HSE06 on r²SCAN geometries gives the 1/2⟨110⟩{001} edge dislocation in CdTe (No. 216) (b = 1/2⟨110⟩, line direction ⟨110⟩, slip plane (001), lowest-energy core found, periodic dislocation dipole, core separation 23 Å) (remark: this method missed its lab check; the cell has little or no gap, so it may not be converged; the crystal between the cell's cores is strongly sheared) an E_HOMO − E_VBM(bulk) over both dislocation cores, with bulk Eg = 1.52 eV of 0.89 eV and a lowest unoccupied level relative to the bulk VBM (over both cores, bulk band gap 1.52 eV) of 1.26 eV.
HSE06 on r²SCAN geometries gives the 90° Shockley partial in InAs (F-43m) (Burgers vector 1/6⟨112⟩, line along ⟨110⟩, glide plane (111), core structure: glide set, with the double-period reconstruction, dipole array with cores 21 Å apart) (remark: this method missed its lab check) an E_HOMO − E_VBM(bulk) over both dislocation cores, with bulk Eg = 0.36 eV of 0.25 eV and a lowest unoccupied level relative to the bulk VBM (over both cores, bulk band gap 0.36 eV) of 0.54 eV.
r2SCAN gives the interstitial-type Frank partial dislocation in ZnTe (No. 216) ((111) stacking fault bounded by 1/3⟨111⟩ partials running along ⟨110⟩, minimum-energy core found, arrayed dipoles with a core-to-core spacing of 22 Å) (remark: the same calculation in HSE06 missed its lab check) an E_HOMO − E_VBM(bulk) over both dislocation cores, with bulk Eg = 1.8 eV of 0.44 eV and a lowest unoccupied level relative to the bulk VBM (over both cores, bulk band gap 1.8 eV) of 1.33 eV.
r2SCAN gives the 30-degree Shockley partial in InP (No. 216) (Burgers vector 1/6⟨112⟩, line along ⟨110⟩, glide plane (111), core structure: glide set, unreconstructed, dipole array with cores 20 Å apart) (remark: the same calculation in HSE06 missed its lab check; the cell has little or no gap, so it may not be converged; bands overlap or are partly filled) an E_HOMO − E_VBM(bulk) over both dislocation cores, with bulk Eg = 1.03 eV of 0.64 eV and a lowest unoccupied level relative to the bulk VBM (over both cores, bulk band gap 1.03 eV) of 0.62 eV.
HSE06 on r²SCAN geometries gives the 90° Shockley partial in AlP (F-43m) (Burgers vector 1/6⟨112⟩, line along ⟨110⟩, glide plane (111), core structure: glide set, with the double-period reconstruction, dipole array with cores 19 Å apart) (remark: this method missed its lab check) an E_HOMO − E_VBM(bulk) over both dislocation cores, with bulk Eg = 2.28 eV of 1.13 eV and a lowest unoccupied level relative to the bulk VBM (over both cores, bulk band gap 2.28 eV) of 2.17 eV.
HSE06 on r²SCAN geometries gives the TED in AlN (No. 186) (Burgers vector 1/3⟨11-20⟩, line along [0001], glide plane (1-100), core structure: open 10 ring, dipole array with cores 18 Å apart) (remark: this method missed its lab check) an E_HOMO − E_VBM(bulk), with bulk Eg = 5.59 eV of 1.58 eV and a lowest empty electronic level referenced to the bulk Ev (Eg,bulk = 5.59 eV) of 3.80 eV.
dielectric-dependent r²SCAN hybrid on r²SCAN geometries predicts that the mixed threading dislocation in GaN (No. 186) (b = (1/3)⟨11-23⟩, u = [0001], gliding on (1-100), lowest-energy core of those found, periodic array of dipoles, d_core–core = 17 Å) (remark: the same calculation in HSE06 missed its lab check) has an E_HOMO − E_VBM(bulk), with bulk Eg = 3.7 eV of 0.49 eV and a lowest empty electronic level referenced to the bulk Ev (Eg,bulk = 3.7 eV) of 3.26 eV.
dielectric-dependent r²SCAN hybrid on r²SCAN geometries predicts that the 30-degree Shockley partial in BN (No. 216) (Burgers vector 1/6⟨112⟩, line along ⟨110⟩, glide plane (111), core structure: shuffle set, without the glide set's core column, dipole array with cores 12 Å apart) (remark: the same calculation in HSE06 missed its lab check) has an E_HOMO − E_VBM(bulk) over both dislocation cores, with bulk Eg = 6.68 eV of 0.55 eV and a lowest unoccupied level relative to the bulk VBM (over both cores, bulk band gap 6.68 eV) of 3.53 eV.
r2SCAN gives the negative Frank partial dislocation in AlAs (No. 216) ((111) stacking fault bounded by 1/3⟨111⟩ partials running along ⟨110⟩, minimum-energy core found, arrayed dipoles with a core-to-core spacing of 17 Å) (remark: the same calculation in HSE06 missed its lab check) an E_HOMO − E_VBM(bulk) over both dislocation cores, with bulk Eg = 1.81 eV of 0.56 eV and a lowest unoccupied level relative to the bulk VBM (over both cores, bulk band gap 1.81 eV) of 1.47 eV.
r2SCAN predicts that the screw-oriented perfect dislocation in GaP (No. 216) (Burgers vector 1/2⟨110⟩, line along ⟨110⟩, core structure: shuffle set, in the middle of a six-membered ring, dipole array with cores 19 Å apart) (remark: the same calculation in HSE06 missed its lab check) has an E_HOMO − E_VBM(bulk), with bulk Eg = 1.85 eV of 0.19 eV and a lowest empty electronic level referenced to the bulk Ev (Eg,bulk = 1.85 eV) of 1.26 eV.
dielectric-dependent r²SCAN hybrid on r²SCAN geometries gives the perfect screw dislocation in BAs (F-43m) (Burgers vector 1/2⟨110⟩, line along ⟨110⟩, lowest core structure found, dipole array with cores 17 Å apart) (remark: the same calculation in HSE06 missed its lab check) an E_HOMO − E_VBM(bulk), with bulk Eg = 1.9 eV of 0.11 eV and a lowest empty electronic level referenced to the bulk Ev (Eg,bulk = 1.9 eV) of 1.39 eV.
r2SCAN predicts that the interstitial-type Frank partial dislocation in ZnSe (No. 216) ((111) stacking fault bounded by 1/3⟨111⟩ partials running along ⟨110⟩, minimum-energy core found, arrayed dipoles with a core-to-core spacing of 20 Å) (remark: the same calculation in HSE06 missed its lab check) has an E_HOMO − E_VBM(bulk) over both dislocation cores, with bulk Eg = 1.88 eV of 0.58 eV and a lowest unoccupied level relative to the bulk VBM (over both cores, bulk band gap 1.88 eV) of 1.69 eV.